Simulation summary

Within r2SCAN, tetragonal SrRh₄P₂ [P4₂/mnm, #136] is found to have an unscreened intraband plasma energy of 4.13 eV, a minimum principal-axis bare plasma energy ħω_p,min of 3.04 eV, a lowest plasmon excitation energy of 16.31 eV, a −Re(ε)/Im(ε) at a wavelength of 633 nm of 0.21, a solar absorptance at zero transmittance of 38 % and a light transmittance τ_v of a 10 nm layer of 18 %. monoclinic SrSbS₃ [C2/m, #12] was studied in r2SCAN+rVV10, where its E_f equals -1.05 eV/atom. monoclinic Ir₂Ga [C2/m, #12] was studied in r2SCAN, where its calculated band gap including spin-orbit coupling equals 0.00 eV. Within r2SCAN, orthorhombic ordered RuGa₀.₂₅Al₀.₇₅ [Pmmm, #47] is found to have a cell volume per atom of 13.3 Å^3/atom. Within r2SCAN, tetragonal Cr₃PdN [P-4m2, #115] is found to have an electronic density of states at the Fermi level N(E_F) of 0.58 per eV per atom. Within r2SCAN+rVV10 shifted to the HSE06 gap, Na2CeNpTe4 [P2/m] is found to have a calculated onset energy in excess of the band gap E_g of 0.20 eV, a direct absorption onset at α = 10 μm⁻¹ of 2.15 eV, an α_dir(589 nm) of 7.2 per μm and a η_max of an ideal 0.5 μm thick solar cell (direct transitions only) of 22.8 %. Within r2SCAN, NbCo2Pd [P4/mmm] is found to have a magnitude of the Co quadrupole coupling constant of 6.34 MHz, a highest zero-field quadrupole resonance frequency of the Co nuclei of 1.33 MHz, an EFG tensor eigenvalue V_zz for Pd of -2.76 ×10²¹ V/m², a Pd quadrupolar asymmetry parameter η_Q of 0.00, a magnitude of the Pd quadrupole coupling constant of 44.0 MHz and a highest zero-field quadrupole resonance frequency of the Pd nuclei of 13.2 MHz. orthorhombic VAsO₄ [Pnna, #52] was studied in r2SCAN + SOC, where its r2SCAN+SOC band gap equals 1.68 eV. Within r2SCAN, Y2AgSi3 [Imm2] is found to have an interband part of Im ε(ω) at a photon energy of 0.5 eV of 23, an interband part of Im ε(ω) at a photon energy of 0.75 eV of 18, an interband part of Im ε(ω) at a photon energy of 1 eV of 25, an interband part of Im ε(ω) at a photon energy of 1.25 eV of 30, an interband part of Im ε(ω) at a photon energy of 1.5 eV of 24 and an interband part of Im ε(ω) at a photon energy of 2 eV of 16. Within r2SCAN+U, rhombohedral Ni₂MnFe₃(PO₄)₆ [R3, #146] is found to have an ω_p of 0.70 eV, an rms electron group velocity at E_F of 0.94 ×10⁵ m/s, a λ × ρ_0 of 99.6 ×10⁻¹⁶ Ω m², a min. plasma freq. of 0.49 eV, a plasma frequency along the direction where it is highest of 0.78 eV and a resistivity–mean free path product along the best axis of 81.3 ×10⁻¹⁶ Ω m². Within r2SCAN, tetragonal UFe₄Al₈ [I4/mmm, #139] is found to have a volume-specific absorption cross-section σ_abs/V of a small sphere in H₂O (400–700 nm) of 14 μm²/μm³ and a volume-specific absorption cross-section σ_abs/V of a small sphere in H₂O (700–1350 nm) of 3.9 μm²/μm³. Within r2SCAN+rVV10, MgCrO4·5H2O [P-1] is found to have a linear pressure coefficient of E_g of -17.1 meV/GPa, a calculated slope of E_g versus the natural logarithm of volume of 0.61 eV, a calculated hydrostatic deformation potential of the lowest direct gap (dE/d ln V) of 0.35 eV and a bulk modulus of 35.5 GPa.